Computed values

[RPA@r²SCAN] AgCuGa2O4 (P-6m2): formation energy from the elements = -1.5 eV/atom
[HSE06+D3(BJ)] AsGa3N5Sb3 (P3m1), at a pressure of 3 GPa: calculated band gap Eg = 0.0 eV
[DFT-r2SCAN] LaLuO3 (P3m1), under biaxial strain of -1.6% in the (11-20) plane: me* = 1.15 m₀
[DFT-PBEsol] RhV7 (Im-3m): volume per atom = 13 A^3/atom